formula; symmetry; case; method; remark; result
Mg2Pd3Sn2; R3m, No. 160; Li-for-Pd substitution (Li(Pd)) (site 2 of 3), site fraction 1/12; GGA-PBEsol; -; N(E) within ~0.4 eV of E_F 0.376 states/eV per atom
BiLaO6Ru2; R3, No. 146; Ge-for-Bi substitution (Ge(Bi)), site fraction 1/4; optB88-vdW; doubtful: the average over energy may be far from the value at the Fermi level itself, and can even change the other way; N(E) within ~0.4 eV of E_F 0.743 states/eV per atom
AlAs2Ti6; P-62m, No. 189; Cd-for-Al substitution (Cd(Al)), 16.7% Cd doping; LDA; -; N(E) within ~0.4 eV of E_F 0.719 states/eV per atom
Mn3Si; Fm-3m; Fe substituting for Si, 1 in 8; r2SCAN+rVV10; doubtful: the cells may be in different spin or electronic states, so their differences needn't come from the stated change; "N(E) within ~0.4 eV of E_F 0.651 states/eV per atom; DOS spin polarization near E_F 36.23 %; net μ_spin per cell 54.21 μ_B; maximum spin magnetic moment on a single atom 3.069 μ_B"
Co12Nb2TaTi; R3m, No. 160; neutral Co antisite on the Nb site (Co(Nb)) (site 2 of 2), cell size N_atoms = 48; r²SCAN; -; "N(E) within ~0.4 eV of E_F 0.692 states/eV per atom; DOS spin polarization near E_F -77.45 %; net μ_spin per cell 30.45 μ_B; maximum spin magnetic moment on a single atom 2.064 μ_B"
AlCuNi2; I4/mmm, No. 139; Ge-for-Al substitution (Ge(Al)), site fraction 1/8; r2SCAN+SOC; -; N(E) within ~0.4 eV of E_F 0.381 states/eV per atom
Bi5S7; C2/m, No. 12; neutral missing S atom (v(S)) (site 3 of 4), cell size N_atoms = 36; r2SCAN+SOC; -; N(E) within ~0.4 eV of E_F 0.218 states/eV per atom
Ga12TeSe5S4; P2/m; -; vdW-DF2; -; N(E) within ~0.4 eV of E_F 0.326 states/eV per atom